Calculated properties

With DFT-LDA, we obtain for monoclinic Bi3La4Te (P2/c, No. 13) a calculated bandgap of 0.00 eV.
With HSE06 hybrid DFT, we obtain for tetragonal Sn2Ag5 (P4/mmm, No. 123) a calculated bandgap of 0.00 eV.
With r2SCAN meta-GGA, we obtain for monoclinic Ga4In3P6As (Cm, No. 8) (-2.25% isotropic strain within the (100) plane) (remark: doubtful) a CBM effective mass of 0.20 m0.
Calculations on Sr4SSe3 (P4/mmm) with SevenNet-0 (machine-learned potential) (remark: without LO-TO splitting) yield a highest-frequency Γ mode without LO–TO splitting of 211 cm^-1.
With r2SCAN meta-GGA, we obtain for orthorhombic Bi3CdMg3Cs (Pmm2, No. 25) a calculated minimum direct band gap of 0.751 eV.
With r2SCAN meta-GGA, we obtain for MgZnMo2O8 (P2) (+0.75% shear strain between [010] and [001]) a CBM effective mass of 1.45 m0.
Calculations on Ga3B3N4As2 (Amm2) with r2SCAN+rVV10 yield a V/N of 14.0 A^3/atom.
Calculations on monoclinic Tl3K3H4F2 (C2, No. 5) with r2SCAN meta-GGA yield a ΔHf of -0.76 eV/atom.
With PET-OMat-S (machine-learned potential), we obtain for hexagonal Au2Lu (P6/mmm, No. 191) (remark: without LO-TO splitting) a highest-frequency Γ mode without LO–TO splitting of 150 cm^-1.
With SevenNet-0 (machine-learned potential), we obtain for tetragonal Gd3O2F4 (I4/mmm, No. 139) a ΔHf of -3.55 eV/atom.
When CuAlS2 (chalcopyrite, I-42d) is measured, the refractive index is 2.4. Calculations on CuAlS2 (P63/mmc) with GGA-PBEsol yield a threshold energy for strong absorption (10 per micrometer) of 2.556 eV, a reflectance R at λ = 589 nm of 28.11 %, a real refractive index (589 nm) of 3.245, an extinction coefficient at 589 nm of 0.188, a real refractive index (193 nm) of 2.638 and an extinction coefficient at 193 nm of 1.911.
With SevenNet-l3i5 (machine-learned potential), we obtain for monoclinic AlV2O6 (C2/m, No. 12) (remark: doubtful: it relaxed to a cell whose proportions differ from the given one's by over 8%) a bulk modulus B0 of 24 GPa.
With r2SCAN meta-GGA, we obtain for tetragonal Cu3NbV2 (P4/mmm, No. 123) a V/N of 13.2 A^3/atom.
With r2SCAN meta-GGA, we obtain for cubic SnTe2 (Pa-3, No. 205) (+1.5% isotropic strain within the (111) plane) a calculated bandgap of 0.00 eV.
Calculations on Hf4C3O (R-3m) (on the lattice of Ti4C3O) with GGA-PBEsol yield a DOS near EF (about ±0.2 eV) of 0.245 states/eV per atom.
With DFT-LDA, we obtain for tetragonal IrHfSb (P-42m, No. 111) a DOS near EF (about ±0.4 eV) of 0.334 states/eV per atom.